Calculated properties

polar orthorhombic (Pca21) HfO2 with Gd on 12.5% of the cation sites and F on 6.25% of the anion sites, stress-free, one quasi-random Hf28Gd4O60F4 cell, single domain, axis 1 the long one and 3 along the polarization as counted from fluorite by HSE06 (remark: not checked against measurements) -> elastic stiffness C44 87 GPa, elastic stiffness C55 81 GPa, elastic stiffness C66 116 GPa
Pca21-phase Hf0.5Zr0.5O2 doped with 6.25% La and 6.25% Gd (cation-site basis) and containing 3.12% compensating O vacancies (O-site basis), no applied stress, random alloy modelled by one Hf14Zr14La2Gd2O62 SQS, single-domain, axis convention: 1 the longest axis, 3 parallel to P on the fluorite-referenced branch by r2SCAN+rVV10 (remark: not checked against measurements) -> elastic stiffness C44 76 GPa, elastic stiffness C55 66 GPa, elastic stiffness C66 97 GPa